Calculated properties

With r²SCAN+rVV10, we obtain for tetragonal Cs₂RbBaBi₄O₁₂ (P4/mmm) a modulus of elasticity in shear of 83 GPa and a Young's modulus of elasticity of 201 GPa.